Simulation summary

Calculations on a tetragonal RhPd5(110) slab (space group P4/mmm) (t_film = 5.8 Å) with TASK (remark: doubtful) yield a DOS near EF (about ±0.2 eV) of 1.996 states/eV per atom. With PBEsol, we obtain for a rhombohedral Sc4Zn3Al(11-20) slab (space group R-3m) (t_film = 7.0 Å) a DOS near EF (about ±0.2 eV) of 0.942 states/eV per atom. With r²SCAN, we obtain for a (001) film of SrMg2Ag (about 13 Å thick) (remark: doubtful) a DOS near EF (about ±0.2 eV) of 0.527 states/eV per atom. With PBEsol, we obtain for tetragonal BaCa (space group P4/nmm) a DOS near EF (about ±0.2 eV) of 1.198 states/eV per atom and a mean Fermi velocity ⟨vF⟩ of 2.111 10⁵ m/s. Calculations on the (110) surface of V3W3N4 (space group P4mm) (6.1 Å film) with r2SCAN+SOC yield a DOS near EF (about ±0.2 eV) of 0.605 states/eV per atom. Calculations on CsCl-type DyAl with PBEsol yield a DOS near EF (about ±0.2 eV) of 4.825 states/eV per atom, a mean Fermi velocity ⟨vF⟩ of 0.633 10⁵ m/s, a spin polarisation near the Fermi level of -91.05 % and a highest spin moment of any atom of 4.729 μB. Calculations on an orthorhombic W3Mo2Ni(110) slab (space group Amm2) (t_film = 7.8 Å) with r2SCAN+rVV10 yield a DOS near EF (about ±0.2 eV) of 0.877 states/eV per atom. Calculations on a hexagonal LaYNi4Sn2(11-20) slab (space group P-6m2) (t_film = 4.3 Å) with HSE06 yield a DOS near EF (about ±0.2 eV) of 0.446 states/eV per atom. Calculations on an orthorhombic TaNb2Ge6(001) slab (space group C222) (t_film = 20.2 Å) with rev-vdW-DF2 yield a DOS near EF (about ±0.2 eV) of 0.553 states/eV per atom. Calculations on a slab cut parallel to the (101) plane of PtGaSi (~10 Å thick, indexed on the ordered crystal's axes, outermost Ga replaced by Sn) with HSE06 (remark: doubtful) yield a DOS near EF (about ±0.2 eV) of 0.209 states/eV per atom. Calculations on a slab cut parallel to the (0001) plane of Ti4Al3 (approximately 11 Å thick) with HSE06 yield a DOS near EF (about ±0.2 eV) of 0.563 states/eV per atom. Calculations on a tetragonal TiFe3Al2(101) slab (space group P4/mmm) (t_film = 10.9 Å) with r²SCAN (remark: doubtful) yield a DOS near EF (about ±0.2 eV) of 0.438 states/eV per atom, a spin polarisation near the Fermi level of -30.46 % and a highest spin moment of any atom of 3.129 μB.